4H-SiC, defect pair of vanadium incorporated on the Si sublattice and Mg incorporated on the Si sublattice, 4H polytype, charge +1, spin 1, on the hexagonal site of Si and the quasi-cubic site of Si, about Cs symmetry, nucleus: Mg with 4 C at 2.09 to 2.16 Å, part of the defect, 2.12 Å from the atom with the most spin by DD-PBE0 on HSE06 geometries => e²qQ/h for ²⁵Mg -8.73 MHz, spin density integrated over the atom's Voronoi cell 0.096 electrons
MgO (space group Fm-3m), Pt on Mg's site, charge -1, spin 1/2, about D4h symmetry, nucleus: Mg with 6 O at 1.89 to 2.14 Å, 4.34 Å from the atom with the most spin, mean of 2 alike by HSE06 hybrid DFT => e²qQ/h for ²⁵Mg -15.3 MHz, asymmetry parameter of the electric-field-gradient (EFG) tensor 0.00, spin density integrated over the atom's Voronoi cell -0.001 electrons